Simulation summary

Within rev-vdW-DF2, SiClN(CH<sub>3</sub>)<sub>2</sub> adsorbed on the Co/Si termination of CoSi(100) (remark: this method missed its lab check) is found to have a formation energy relative to CH<sub>4</sub>(g), NH<sub>3</sub>(g), SiH<sub>4</sub>(g), HCl(g) and H<sub>2</sub>(g) of -0.90 eV.

Within HSE06, N<sub>i</sub> in monoclinic hafnia in P2<sub>1</sub>/c (charge 0, spin 1/2, about C1 symmetry, nucleus: O with 3 Hf at 2.04 to 2.11 Å, 3.18 Å from the atom with the most spin) is found to have an oxygen-17 hyperfine interaction tensor eigenvalue closest to zero of -0.97 MHz, an intermediate-magnitude principal value of the ¹⁷O hyperfine tensor of -1.37 MHz, a principal component of A(¹⁷O) with the largest absolute value of -3.98 MHz and a core-polarization contribution to the ¹⁷O isotropic hyperfine coupling constant of 0.55 MHz.

Within detailed balance with unit sticking on optB88-vdW//rev-vdW-DF2, Zn(C<sub>2</sub>H<sub>5</sub>)(acac)/Ru(0001) (acac: acetylacetonate) (remark: the same calculation in rev-vdW-DF2 missed its lab check on binding energies) is found to have a log10 of the desorption rate constant in s⁻¹ at 200 °C of -6.8, a log10 of the desorption rate constant in s⁻¹ at 300 °C of -2.1 and a log10 of the desorption rate constant in s⁻¹ at 400 °C of 1.2.

the N_O defect in a-In-Ga-Zn-O with a cation ratio of In:Ga:Zn = 2:1:2 (O site with Ga–O = 1.90 Å and In–O = 2.04, 2.11 Å before defect formation) was studied in HSE06 (remark: a learned potential made the glass; not checked against measurements, and a related check on crystals missed; one site in one model), where its (+/-) CTL above the VBM equals 1.29 eV.

An In atom (bonded to 7 O at 2.14 to 2.46 Å) in amorphous InGaZnO<sub>4</sub> quenched at 3 K/ps (defect-free, melt-quenched sample 7) was studied in r²SCAN (remark: such values missed their lab check, which had only other elements; a learned potential made the glass), where its ¹¹⁵In quadrupolar coupling constant C_Q equals -128 MHz and its quadrupolar asymmetry parameter η<sub>Q</sub> equals 0.11.

Pb<sub>Ga</sub> in wurtzite gallium(III) nitride in P6<sub>3</sub>mc (charge state +1, free-carrier scattering neglected, defect concentration 1 × 10²⁰ cm⁻³) was studied in PBEsol (partly with r2SCAN force constants) + T-matrix and Boltzmann transport (remark: the same calculation in r2SCAN missed its lab check on dopants that give free carriers; the defect's scattering is probably a little low; from a small supercell, whose images affect the defect strongly), where its average defect scattering rate of 1 THz phonons from the force-constant difference alone equals 0.017 ns⁻¹, its average defect scattering rate of 1.5 THz phonons from the force-constant difference alone equals 0.098 ns⁻¹, its average defect scattering rate of 2 THz phonons from the force-constant difference alone equals 0.38 ns⁻¹, its average defect scattering rate of 3 THz phonons from the force-constant difference alone equals 3.4 ns⁻¹, its average defect scattering rate of 4 THz phonons from the force-constant difference alone equals 40 ns⁻¹ and its average defect scattering rate of 6 THz phonons from the force-constant difference alone equals 18 ns⁻¹.

The reaction Si-CH3 + H2O → Si-OH + CH4 of one molecule with one Si-CH3 bond in organosilicate glass (SiCOH) with two methyl groups to three Si (modelled as Si27C18O45H54) (at one 1.84 Å bond picked for a low product, with the attacked Si bonded to 3 O and 1 C, and the leaving C to 3 H and 1 Si at angles of 107°, 112° and 113° to the bond, at the transition state) was studied in r2SCAN+rVV10 (remark: the glass is a bond-switching model), where its Bader atomic charge Q of the attacked silicon centre equals 3.20 e, its net atomic charge of the leaving C from Bader analysis equals -0.67 e, its atoms-in-molecules (AIM) net charge of the molecule's oxygen equals -1.36 e and its Bader charge of the transferred hydrogen equals 0.42 e.

Within PBEsol (partly with r2SCAN force constants) + T-matrix and Boltzmann transport, Sb<sub>As</sub> in cubic boron arsenide (1 × 10²⁰ neutral defects per cubic centimeter) (remark: the same calculation in r2SCAN missed its lab check) is found to have an average defect scattering rate of 1.5 THz phonons from the force-constant difference alone of 0.0069 ns⁻¹, an average defect scattering rate of 2 THz phonons from the force-constant difference alone of 0.025 ns⁻¹, an average defect scattering rate of 3 THz phonons from the force-constant difference alone of 0.24 ns⁻¹, an average defect scattering rate of 4 THz phonons from the force-constant difference alone of 2.9 ns⁻¹, an average defect scattering rate of 6 THz phonons from the force-constant difference alone of 5.4 ns⁻¹ and an average defect scattering rate of 8 THz phonons from the force-constant difference alone of 4.9 ns⁻¹.

the aqueous reaction H2O + H4O6Si2 (SMILES O[Si]1(O)O[Si](O)(O)O1) → Si(OH)3(OSi(OH)3) (un-ionized molecules at 1 M in pure water, without explicit solvation) was studied in LC-ωPBE-D3(BJ)/SMD//B3LYP-D4 (remark: checked against only a few measurements), where its reaction free energy at 25 °C equals -73.1 kJ/mol.

Within PBE0-D3(BJ)//ωB97X-D3(BJ), the gas-phase dissociative ionization e⁻ + PF2Br → PFBr + F⁺ + 2 e⁻ (remark: not checked against measurements) is found to have a thermochemical threshold E<sub>th</sub>(0 K) of 22.49 eV.

Within rev-vdW-DF2, cyclo[C(CH<sub>2</sub>CH<sub>3</sub>)CH<sub>2</sub>CH<sub>2</sub>CHCH]* on Al/Co-terminated CoAl(110) is found to have a shortest C-Co distance (adsorbate C, surface Co) of 2.02 angstrom, a shortest C-Al distance (adsorbate C, surface Al) of 2.37 angstrom and a longest carbon-carbon bond length in the adsorbate of 1.55 angstrom.

The (Sb<sub>Si</sub>–N<sub>i</sub>) defect complex in diamond cubic silicon (charge +1, Cs symmetry, local vibrational mode: the 2nd highest of 2) was studied in r²SCAN, where its Δω<sub>harm</sub> (¹⁴N → ¹⁵N at the defect N) equals -19.7 cm^-1.

The reaction N-H* + Ru(tmm)(CO)3 → N-Ru(CO)3(tmm·H)* (Ru(tmm)(CO)3 = tricarbonyl(trimethylenemethane)ruthenium) at a full inhibitor layer of acetylacetone (enol) (bound by Hacac + NH2* → C5H7O2* + NH3; 3.4 per nm²), less one molecule per cell, on a-Si<sub>3</sub>N<sub>4</sub> with 4.3 NH<sub>2</sub>/nm² and 4.3 NH/nm² (1.16 nm² of surface per supercell) was studied in r2SCAN+rVV10 (remark: not checked against measurements; its edge-sharing tetrahedra may be unusually reactive; one patch of a glass that a learned potential made; other bonds change too; the slab has a lower form), where its adsorbed-product state energy with respect to the isolated reactants equals 0.81 eV.

Within r²SCAN, H_O (one H on an O site) in amorphous In-Ga-Zn oxide with In:Ga:Zn = 3:1:1 (q = +1, H–In = 1.97 and 2.05 Å, nearest O at 2.55 Å from H) (remark: a learned potential made the glass; this method's wavenumbers just missed their lab check) is found to have a maximum harmonic vibrational wavenumber of H of 1192 cm^-1 and a Bader charge on H of -0.48 e.

Within r2SCAN+rVV10//rev-vdW-DF2, BCl<sub>3</sub> on Mo(110) (remark: the same calculation in rev-vdW-DF2 missed its lab check) is found to have a surface binding energy of the adsorbate, E<sub>b</sub> (negative if bound) of -2.38 eV and a formation energy referenced to gas-phase HCl, BH<sub>3</sub> and H<sub>2</sub> of -4.79 eV.

Within ωB97M-V//ωB97X-D3(BJ), cleavage of the RhCl–H bond in gas-phase RhHCl (remark: not checked against measurements) is found to have a BDE at 0 K of 2.46 eV.

SiH2(NEt2)2 adsorbed on α-quartz SiO2(0001) with 9.7 geminal silanols per nm² (coverage 0.70 per nm², intact) was studied in r2SCAN+rVV10, where its net Bader charge of the adsorbate equals 0.11 e and its ΔE<sub>vac</sub> on adsorption equals -0.86 eV.

gaseous Mg(O2CH) (name: (formato)magnesium) was studied in ωB97X-D3(BJ), where its stockholder (Hirshfeld) charge on Mg equals 0.40 e, its Hirshfeld charge on the formato ligand equals -0.40 e, its Hirshfeld spin on Mg equals 0.93 and its Hirshfeld spin population on the formato ligand equals 0.07.

Within rev-vdW-DF2, the reaction SiBr3N(CH3)2* → N(CH3)2* + SiBr3* on Si-terminated TiSi(210) (axes b < c < a) (remark: this method missed its lab check) is found to have an E<sub>TS</sub> − E<sub>IS</sub>, with the adsorbed reactant as initial state of 1.06 eV and a transition-state energy relative to the gas-phase reactant of 0.03 eV.

the third transition state (TS3) on the pathway in which HF<sub>2</sub>⁻ attacks Si(OSiH<sub>3</sub>)<sub>2</sub>(OH)-OSiH<sub>3</sub> (a cluster representing SiO<sub>2</sub>) in water and cleaves its Si–O bond (3 further explicit waters, etchant at 1 mol/L, associative path; at this point: Si-O breaks) was studied in ωB97M-V/SMD//B3LYP-D4, where its Si–O(leaving group) Wiberg bond index equals 0.23, its IAO charge on the central Si atom equals 1.94 e and its IAO charge on the leaving O equals -0.88 e.

Within r²SCAN, an In atom (bonded to 4 O; to 5 O without the defect; 2.52 Å from the defect) at an O vacancy (charge 0; the missing O was bonded to 3 In; nearest metals In at 1.9 Å, In at 2.5 Å, In at 2.5 Å, In at 3.1 Å and In at 3.3 Å) in a-In-Zn-O (cation ratio In:Zn = 5:1) (remark: not checked against measurements; a learned potential made the glass; it may ionize in a larger cell; with the core hole its sign may differ) is found to have an initial-state ΔBE(In 1s) vs. the In mean in the defect-free film of 0.60 eV and an In 1s binding energy shift in the initial-state approximation, relative to the same atom without the defect of 0.69 eV.

Within r²SCAN, tetragonal (P42/nmc) HfO2 with Sn on 12.5% of the cation sites (stress-free, one quasi-random Hf28Sn4O64 cell) (remark: not checked against measurements; the tetragonal cell is distorted, and is tetragonal only on average) is found to have a calculated E<sub>g</sub> (counting any defect levels) of 4.48 eV.

Within ωB97M-V//ωB97X-D3(BJ), the unimolecular decomposition SiHF<sub>2</sub>Br⁻ → H⁻ + SiF<sub>2</sub>Br in vacuum (remark: not checked against measurements) is found to have an energy change on dissociation at 0 K of 3.41 eV.

Within RPBE//rev-vdW-DF2, Rh(acac)2* + H* → Rh(acac)* + Hacac* on Rh(211) (Hacac: acetylacetone (enol), acac: acetylacetonate) (remark: this method puts whole depositions too far uphill) is found to have an energy of reaction with all species adsorbed separately of -0.33 eV.